Cohesive energy: theory against experiment

### AlH3 (R-3c)
| source | value | notes |
|---|---|---|
| AFQMC, on the r2SCAN structure | 2.74 eV/atom | calculated |
| RPA, on the r2SCAN structure | 2.64 eV/atom | calculated |
| DFT (r2SCAN) | 2.72 eV/atom | calculated |
| r2SCAN+rVV10 | 2.77 eV/atom | calculated |
| diffusion Monte Carlo, on the r2SCAN structure | 2.73 eV/atom | calculated |
| measured | 2.67 eV per atom | - |

### NiAs-type FeS
| source | value | notes |
|---|---|---|
| DFT (r2SCAN) | 4.24 eV/atom | calculated |
| r2SCAN+rVV10 | 4.34 eV/atom | calculated |
| measured | 4.14 eV per atom | NiAs type |

### nitratine (NaNO3) (R-3c)
| source | value | notes |
|---|---|---|
| r2SCAN+rVV10 | 3.94 eV/atom | calculated |
| DFT-PBE | 4.1 eV/atom | calculated |
| DFT (r2SCAN) | 3.88 eV/atom | calculated |
| the RPA on formation and cohesion (on r2SCAN's orbitals) | 3.56 eV/atom | calculated |
| measured | 1795.4 kJ/mol, or 3.7216 eV per atom | enthalpy of atomisation at 298.15 K |

### Yb (Fm-3m)
| source | value | notes |
|---|---|---|
| DFT (r2SCAN) | 2.02 eV/atom | calculated |
| measured | 38.2 kcal/mol, or 1.66 eV per atom | heat of sublimation at 298 K |
| measured | 36.4 kcal/mol, or 1.58 eV per atom | - |
| measured | 37 kcal/mol, or 1.6 eV per atom | enthalpy of atomisation at 298 K |

### InI (Cmcm)
| source | value | notes |
|---|---|---|
| the RPA on formation and cohesion (on r2SCAN's orbitals) | 2.39 eV/atom | calculated |
| AFQMC | 2.593 eV/atom | calculated |
| RPA, on the r2SCAN+rVV10 structure | 2.38 eV/atom | calculated |
| diffusion Monte Carlo, on the r2SCAN+rVV10 structure | 2.45 eV/atom | calculated |
| AFQMC, on the r2SCAN+rVV10 structure | 2.58 eV/atom | calculated |
| r2SCAN+rVV10 | 2.57 eV/atom | calculated |
| DFT-PBE | 2.3 eV/atom | calculated |
| DFT (r2SCAN) | 2.37 eV/atom | calculated |
| measured | 2.35 eV per atom | - |

### monoclinic ZrO2
| source | value | notes |
|---|---|---|
| the RPA on formation and cohesion (on r2SCAN's orbitals) | 7.31 eV/atom | calculated |
| DFT (r2SCAN) | 7.53 eV/atom | calculated |
| DFT-PBE | 7.57 eV/atom | calculated |
| r2SCAN+rVV10 | 7.69 eV/atom | calculated |
| diffusion Monte Carlo on cohesion (with LDA's fixed nodes) | 7.69 eV/atom | calculated |
| AFQMC on cohesion (with the RPA's size correction) | 7.67 eV/atom | calculated |
| measured | 7.59 eV per atom | atomization enthalpy at 298 K, from measured heats, thermochemical cycle |
| measured | 7.63 eV per atom | monoclinic, atomization enthalpy at 298 K, thermochemical cycle |
| measured | 7.562 eV per atom | monoclinic, 0 K |

### tetragonal PdO
| source | value | notes |
|---|---|---|
| r2SCAN+rVV10 | 4.24 eV/atom | calculated |
| the RPA on formation and cohesion (on r2SCAN's orbitals) | 3.58 eV/atom | calculated |
| DFT (r2SCAN) | 4.06 eV/atom | calculated |
| DFT-PBE | 3.87 eV/atom | calculated |
| measured | 741 kJ/mol, or 3.84 eV per atom | heats of formation |

### alpha-quartz SiO2 (P3221)
| source | value | notes |
|---|---|---|
| diffusion Monte Carlo on cohesion (with LDA's fixed nodes) | 6.52 eV/atom | calculated |
| the RPA on formation and cohesion (on r2SCAN's orbitals) | 6.18 eV/atom | calculated |
| AFQMC on cohesion (with the RPA's size correction) | 6.47 eV/atom | calculated |
| the RPA on formation and cohesion (on PBEsol's orbitals) | 6.04 eV/atom | calculated |
| r2SCAN+rVV10 | 6.56 eV/atom | calculated |
| DFT-PBE | 6.38 eV/atom | calculated |
| DFT (r2SCAN) | 6.47 eV/atom | calculated |
| measured | 434 kcal/mol, or 6.27 eV per atom | quartz |
| measured | 1851 kJ/mol, or 6.395 eV per atom | quartz, 0 K |
| measured | 1857 kJ/mol, or 6.416 eV per atom | α-quartz, 298 K, atomisation enthalpy at 25 °C |

### alpha-NaOH
| source | value | notes |
|---|---|---|
| DFT-PBE | 3.48 eV/atom | calculated |
| DFT (r2SCAN) | 3.52 eV/atom | calculated |
| r2SCAN+rVV10 | 3.56 eV/atom | calculated |
| measured | 999.75 kJ/mol, or 3.4539 eV per atom | 298 K |

### rock-salt PbSe (Fm-3m)
| source | value | notes |
|---|---|---|
| r2SCAN+rVV10 | 3.57 eV/atom | calculated |
| DFT (r2SCAN) | 3.35 eV/atom | calculated |
| DFT-PBE | 3.35 eV/atom | calculated |
| the RPA on formation and cohesion (on r2SCAN's orbitals) | 3.31 eV/atom | calculated |
| AFQMC | 3.533 eV/atom | calculated |
| AFQMC, on the r2SCAN+rVV10 structure | 3.56 eV/atom | calculated |
| RPA, on the r2SCAN+rVV10 structure | 3.32 eV/atom | calculated |
| measured | 523 kJ/mol, or 2.71 eV per atom | heats of formation |

### SrBr2 (P4/n)
| source | value | notes |
|---|---|---|
| DFT (r2SCAN) | 3.91 eV/atom | calculated |
| r2SCAN+rVV10 | 4.06 eV/atom | calculated |
| measured | 263.6 kcal/mol, or 3.81 eV per atom | - |
| measured | 3.83 eV per atom | heats of formation |
| measured | 264.7 kcal/mol, or 3.826 eV per atom | - |

### H2O2 (P41212)
| source | value | notes |
|---|---|---|
| r2SCAN+rVV10 | 3.15 eV/atom | calculated |
| measured | 2.9044 eV per atom | tetragonal, 0 K |

### aragonite-type PbCO3
| source | value | notes |
|---|---|---|
| DFT-PBE | 5.43 eV/atom | calculated |
| r2SCAN+rVV10 | 5.4 eV/atom | calculated |
| DFT (r2SCAN) | 5.28 eV/atom | calculated |
| diffusion Monte Carlo, on the r2SCAN structure | 5.27 eV/atom | calculated |
| RPA, on the r2SCAN structure | 4.97 eV/atom | calculated |
| measured | 2358.3 kJ/mol, or 4.8884 eV per atom | standard enthalpy of atomisation at 298 K |

### Na2SO4-V
| source | value | notes |
|---|---|---|
| r2SCAN+rVV10 | 4.4 eV/atom | calculated |
| DFT (r2SCAN) | 4.32 eV/atom | calculated |
| DFT-PBE | 4.33 eV/atom | calculated |
| measured | 2877.2 kJ/mol, or 4.26 eV per atom | 298 K |
| measured | 687.7 kcal/mol, or 4.26 eV per atom | standard atomization enthalpy |

### zinc-blende GaAs (F-43m)
| source | value | notes |
|---|---|---|
| AFQMC, on the r2SCAN structure | 3.4 eV/atom | calculated |
| RPA, on the r2SCAN structure | 3.21 eV/atom | calculated |
| DFT (r2SCAN) | 3.31 eV/atom | calculated |
| the RPA on formation and cohesion (on PBEsol's orbitals) | 3.15 eV/atom | calculated |
| AFQMC on cohesion (with the RPA's size correction) | 3.39 eV/atom | calculated |
| AFQMC | 3.391 eV/atom | calculated |
| DFT-PBE | 3.15 eV/atom | calculated |
| diffusion Monte Carlo on cohesion (with LDA's fixed nodes) | 3.35 eV/atom | calculated |
| measured | 3.3 eV per atom | zincblende |
| measured | 146 kcal/mol, or 3.17 eV per atom | - |

### rock-salt KCl
| source | value | notes |
|---|---|---|
| DFT-PBE | 3.15 eV/atom | calculated |
| diffusion Monte Carlo on cohesion (with LDA's fixed nodes) | 3.35 eV/atom | calculated |
| r2SCAN+rVV10 | 3.41 eV/atom | calculated |
| DFT (r2SCAN) | 3.31 eV/atom | calculated |
| AFQMC | 3.387 eV/atom | calculated |
| AFQMC on cohesion (with the RPA's size correction) | 3.384 eV/atom | calculated |
| measured | 647.67 kJ/mol, or 3.3563 eV per atom | 298 K |